Simulation summary

crystal  space group  case  theory  computed band gap [eV]
tetragonal Cd4 S1 Se2 Te1  P-4m2, tetragonal  uniaxially strained by +1% along [001], zero transverse strain  PBE0-1/3  2.55
monoclinic Co2 Ni3 Pt2  C2/m, monoclinic  uniaxial [010] strain of +1.6%  PBEsol+DMFT  0.00